1. Ba1 Ir1 P1 [P213], conduction electrons: r2SCAN + spin-orbit coupling (remark: The undoped crystal's own electrons and holes change the coefficient by 10 μV/K or more up to 10²¹ per cm³ at 300 K, up to 10²¹ at 600 K and up to 10²¹ at 900 K, and the second set's often at heavier doping and lower temperature too. Those values, of which some even have their sign reversed, hang on the overlap, and on giving electrons and holes the same relaxation time. r2SCAN can close a real gap. HSE06 gives these bands no gap) Seebeck coefficient α for a doping density of 1e+18/cm³ at 600 K 1 uV/K, Seebeck coefficient α for a doping density of 1e+19/cm³ at 600 K 1 uV/K, Seebeck coefficient α for a doping density of 1e+20/cm³ at 600 K 0 uV/K, Seebeck coefficient α for a doping density of 1e+21/cm³ at 600 K -2 uV/K
2. Sr2ZnGe2OS6 [P-421m], holes: HSE06 + spin-orbit coupling Seebeck coefficient α for a doping density of 1e+18/cm³ at 900 K 794 uV/K, Seebeck coefficient α for a doping density of 1e+19/cm³ at 900 K 595 uV/K, Seebeck coefficient α for a doping density of 1e+20/cm³ at 900 K 397 uV/K, Seebeck coefficient α for a doping density of 1e+21/cm³ at 900 K 198 uV/K
3. ekanite (Ca2ThSi8O20): r2SCAN ordinary refractive index 1.625, nc 1.611 [measured: refractive index = 1.58 (ekanite, single crystal, at 589 nm, in the basal plane, natural crystalline, non-metamict), refractive index = 1.568 (ekanite, single crystal, at 589 nm, along c)]
4. N2 Sr6 Te3 [R-3c]: r2SCAN+rVV10 cv at 298 K 0.276 kJ/(kg K)
5. Ir1 Sb1 Te1 [P213]: r2SCAN (remark: signs depend on the cell's orientation) r41 0.43 pm/V
6. lutetium tantalate [I41/a]: r2SCAN (remark: has imaginary modes) largest imaginary phonon frequency -26 1/cm, max. phonon frequency 838 1/cm
7. Na2 O3 Zn2 [P43212]: r2SCAN vibrational contribution to the free energy at 50 K 51 meV/atom, vibrational contribution to the free energy at 100 K 49 meV/atom, vibrational contribution to the free energy at 200 K 37 meV/atom, vibrational contribution to the free energy at 298 K 16 meV/atom, vibrational contribution to the free energy at 600 K -87 meV/atom, vibrational contribution to the free energy at 1000 K -281 meV/atom
8. Ba2 Hf1 Se4 [I4/mmm]: r2SCAN + spin-orbit coupling (remark: The undoped crystal's own electrons and holes change the coefficient by 10 μV/K or more up to 10¹⁸ per cm³ at 600 K and up to 10¹⁹ at 900 K, and the second set's often at heavier doping and lower temperature too. Those values, of which some even have their sign reversed, hang on the gap, and on giving electrons and holes the same relaxation time. r2SCAN usually makes a gap too narrow. HSE06 gives these bands a gap of 1.12 eV) ni at 600 K 5e+16 cm^-3, ni at 900 K 1.2e+18 cm^-3
9. As3 Bi1 Ga4 [Amm2]: r2SCAN+rVV10 V/N 24.6 Å3/atom
10. Cl2 O1 Ru1 [Immm], absolute temperature 300 K: r2SCAN+rVV10 (remark: These force constants put the top of the spectrum at 860 cm⁻¹, where frozen waves give 912, so the fit is doubtful) third-order force as a percentage of the second-order force for classical thermal displacements 14, 4ph percentage of the scattering rate of heat-carrying modes 9, percentage contribution of tunneling to thermal conductivity 0.00
11. Ca1 P7 [P21/c]: HSE06 + spin-orbit coupling electrical conductivity per relaxation time σ/τ of the undoped material at 900 K 0.00037 ×10¹⁸ per Ω m s
12. perovskite gadolinium nickelate [Pnma]: r2SCAN+U minimum Ni–O interatomic distance 1.94 Å, minimum Gd–O interatomic distance 2.29 Å
13. Ga2 O7 Si1 Sr2 [P21]: r2SCAN C44 61.2 GPa, C55 40.4 GPa, C66 39.4 GPa, C15 -0.1 GPa, C25 3.2 GPa, C35 -2.6 GPa
14. Ag1 Co2 F8 Mg1 [Amm2]: r2SCAN+U vibrational contribution to the free energy at 50 K 48 meV/atom, vibrational contribution to the free energy at 100 K 46 meV/atom, vibrational contribution to the free energy at 200 K 33 meV/atom, vibrational contribution to the free energy at 298 K 12 meV/atom, vibrational contribution to the free energy at 600 K -94 meV/atom, vibrational contribution to the free energy at 1000 K -292 meV/atom
15. As1 Ba2 Mg1 P1 [Cmc21]: HSE06 + spin-orbit coupling undoped electrical conductivity over relaxation time along the a axis at 900 K 0.00058 ×10¹⁸ per Ω m s, intrinsic σ/τ along b at 900 K 0.00017 ×10¹⁸ per Ω m s, undoped electrical conductivity over relaxation time along the c axis at 900 K 0.00023 ×10¹⁸ per Ω m s
16. Ca2 Li1 N3 Si1 [P21/c], conduction electrons: HSE06 + spin-orbit coupling largest ratio of power factor to scattering time at 300 K 8.4 ×10¹⁰ W/(m K² s), largest ratio of power factor to scattering time at 600 K 17 ×10¹⁰ W/(m K² s), largest ratio of power factor to scattering time at 900 K 25 ×10¹⁰ W/(m K² s)
17. Ca2CdAs2 [Cmc21]: r2SCAN na 3.037, refractive index nb (E ∥ b) 3.082, nc 2.990
18. Ag1 P2 Se6 Tm1 [P-31c]: r2SCAN+rVV10 and r2SCAN frequency of the strongest IR mode 435 1/cm, integrated IR intensity (strongest peak) 1199 km/mol, total IR intensity 1768 km/mol, maximum polar-mode LO frequency ωLO 454 1/cm
19. NpAm6O12 [R-3]: r2SCAN average phonon frequency of the Np atoms 162 1/cm, average phonon frequency of the Am atoms 109 1/cm, average phonon frequency of the O atoms 345 1/cm
20. ZnIn2Se3S [P1], at 300 K: r2SCAN+rVV10 median mean free path Λ of thermal energy carriers 82 nm, median vg of heat-carrying phonons 1.9 km s⁻¹, median τ of heat-carrying phonons 37 ps
21. Cs2LiVO4 [Cmc21], at 300 K: r2SCAN phonon frequency at 50% of cumulative κ_lat (grain size 100 nm) 36 1/cm, phonon frequency at 90% of cumulative κ_lat (grain size 100 nm) 152 1/cm
22. CdZnS2 [Pna21], holes: r2SCAN + spin-orbit coupling Seebeck coefficient α for a doping density of 1e+18/cm³ at 600 K 679 uV/K, Seebeck coefficient α for a doping density of 1e+19/cm³ at 600 K 481 uV/K, Seebeck coefficient α for a doping density of 1e+20/cm³ at 600 K 288 uV/K, Seebeck coefficient α for a doping density of 1e+21/cm³ at 600 K 120 uV/K
23. Al2 Mg2 Se5 [P-3m1]: r2SCAN + spin-orbit coupling Seebeck coefficient S of the undoped material at 900 K -775 uV/K
24. Bi2 La1 Li3 [P-3m1]: r2SCAN vibrational contribution to the free energy at 50 K 32 meV/atom, vibrational contribution to the free energy at 100 K 26 meV/atom, vibrational contribution to the free energy at 200 K 5 meV/atom, vibrational contribution to the free energy at 298 K -28 meV/atom, vibrational contribution to the free energy at 600 K -169 meV/atom, vibrational contribution to the free energy at 1000 K -416 meV/atom
25. As1 In1 Pd5 [P4/mmm], holes: r2SCAN + spin-orbit coupling (remark: The undoped crystal's own electrons and holes change the coefficient by 10 μV/K or more up to 10²⁰ per cm³ at 300 K, up to 10²¹ at 600 K and up to 10²¹ at 900 K, and the second set's often at heavier doping and lower temperature too. Those values, of which some even have their sign reversed, hang on the overlap, and on giving electrons and holes the same relaxation time. r2SCAN can close a real gap) largest ratio of power factor to scattering time at 300 K 0.35 ×10¹⁰ W/(m K² s), largest ratio of power factor to scattering time at 600 K 1.5 ×10¹⁰ W/(m K² s), largest ratio of power factor to scattering time at 900 K 3.2 ×10¹⁰ W/(m K² s)
26. HgCd2SeS2 [Cmc21], holes: r2SCAN + spin-orbit coupling (remark: The undoped crystal's own electrons and holes change the coefficient by 10 μV/K or more up to 10¹⁸ per cm³ at 900 K, and the second set's often at heavier doping and lower temperature too. Those values hang on the gap, and on giving electrons and holes the same relaxation time. r2SCAN usually makes a gap too narrow. HSE06 gives these bands a gap of 1.34 eV) Seebeck coefficient α for a doping density of 1e+18/cm³ at 300 K 535 uV/K, Seebeck coefficient α for a doping density of 1e+19/cm³ at 300 K 340 uV/K, Seebeck coefficient α for a doping density of 1e+20/cm³ at 300 K 164 uV/K, Seebeck coefficient α for a doping density of 1e+21/cm³ at 300 K 62 uV/K
27. Nowotny–Juza lithium zinc nitride, holes: r2SCAN + spin-orbit coupling (remark: The undoped crystal's own electrons and holes change the coefficient by 10 μV/K or more up to 10¹⁸ per cm³ at 900 K, and the second set's often at heavier doping and lower temperature too. Those values hang on the gap, and on giving electrons and holes the same relaxation time. r2SCAN usually makes a gap too narrow. HSE06 gives these bands a gap of 1.90 eV) Seebeck coefficient α for a doping density of 1e+18/cm³ at 300 K 617 uV/K, Seebeck coefficient α for a doping density of 1e+19/cm³ at 300 K 419 uV/K, Seebeck coefficient α for a doping density of 1e+20/cm³ at 300 K 227 uV/K, Seebeck coefficient α for a doping density of 1e+21/cm³ at 300 K 75 uV/K
28. titanium digermanide [P6222]: r2SCAN mean αL (100 K) 8.1 10⁻⁶/K, mean αL (200 K) 11.8 10⁻⁶/K, mean αL (300 K) 12.8 10⁻⁶/K, mean αL (400 K) 13.2 10⁻⁶/K, mean αL (500 K) 13.4 10⁻⁶/K, mean αL (700 K) 13.6 10⁻⁶/K
29. Ga1 In1 Mn1 O4 [Imma], absolute temperature 300 K: r2SCAN+U third-order force as a percentage of the second-order force for classical thermal displacements 18, 4ph percentage of the scattering rate of heat-carrying modes 5, percentage contribution of tunneling to thermal conductivity 2
30. Ag2 Ba1 Se2 [P-3m1], holes: HSE06 + spin-orbit coupling (PF/τ)_max (300 K, abs(S) ≥ 100 μV/K) 6.4 ×10¹⁰ W/(m K² s)
31. Bi1 In1 S1 [C2/m], absolute temperature 300 K: r2SCAN+rVV10 grain-interior phonon thermal conductivity parallel to a at 100 nm grain size 0.72 W/m·K, lattice thermal conductivity along the b axis within a single 100 nm grain 4.3 W/m·K, lattice thermal conductivity κL of an individual 100 nm crystallite along the c axis 1.2 W/m·K
32. Sr3As4 [Fdd2]: r2SCAN+rVV10 (remark: without LO-TO splitting) maximum zone-center phonon frequency (no LO-TO splitting) 234 1/cm